{"formula": "clean Ru(0001)", "case": "reaction Ti(NMe2)4 → C8H23N4Ti* + H* (by C-H scission; Ti(NMe2)4 = tetrakis(dimethylamido)titanium) at a full inhibitor layer of butanethiol (bound by BuSH → C4H9S* + ½ H2; 5.7 per nm²), less one molecule per cell,, 1.57 nm² slab cell, gas phase at 10 Pa", "xc": "transition-state theory on rev-vdW-DF2//r2SCAN+rVV10", "remark": "not checked against measurements; a product has no bond to the surface, and might desorb; an unconfirmed saddle; with estimated vibrations", "log10 of the reverse rate constant in s⁻¹ (250 °C)": 0.0}